Computed values

r2SCAN on HSE06 geometries gives a Ca–O defect pair (Ca_Al–O_N) in 2H-aluminium nitride (charge +1, spin 1/2, about C1 symmetry, nucleus: Al with 4 N at 1.86 to 1.91 Å, 1.91 Å from the atom with the most spin) (remark: the isotropic part lacks core polarization) a ²⁷Al isotropic hyperfine coupling constant of -26.8 MHz and a ²⁷Al anisotropic hyperfine constant b (A∥ = a + 2b) of 0.58 MHz.